formula	space group	system	theory	result
Ti-W compound Ti2W	I4/mmm, tetragonal	+3% biaxial strain in the (001) plane, other dimensions held	r2SCAN+SOC	density of states within about 0.2 eV of the Fermi level 1.654 states/eV per atom; mean Fermi velocity 2.403 10⁵ m/s; energy relative to the unstrained cell 30.74 meV/atom; mean in-plane stress, positive in tension 9.212 GPa
Ti-Au-Zn compound TiAu2Zn	P4/mmm, tetragonal	-	r2SCAN	formation energy -0.35 eV per atom